First-principles data

Q: What does ωB97M-V/SMD//B3LYP-D4 give for transition state 2 of the ScF2(H2O)-OSc(OH)2(H2O) + HF2⁻ reaction in aqueous solution (Sc–O scission, cluster model of Sc2O3) (3 further explicit waters, etchant at 1 mol/L, a path on which the metal first binds the new group; at this point: Sc-F forms)?
A: The Sc-O Wiberg bond order (bond to the leaving group) is 0.43, the intrinsic atomic orbital charge on the central Sc is 1.46 e, the intrinsic atomic orbital charge on the leaving O is -0.84 e and the Sc-F Wiberg bond order (forming bond) is 0.05.

Q: What does ωB97M-V/SMD//B3LYP-D4 give for the second intermediate in the aqueous cleavage of the Sc-O bond of Sc(OH)2(H2O)-OSi(OH)3 (a cluster model of a silicate of Sc) by HF with H3O⁺ (3 further explicit waters, etchant at 1 mol/L, its parts already together, a path on which the metal first binds the new group; at this point: with the bond whole and a new group other than water on the metal)?
A: The Sc-O Wiberg bond order (bond to the leaving group) is 0.25, the intrinsic atomic orbital charge on the central Sc is 1.43 e, the intrinsic atomic orbital charge on the leaving O is -0.87 e and the Sc-F Wiberg bond order (new bond) is 0.70.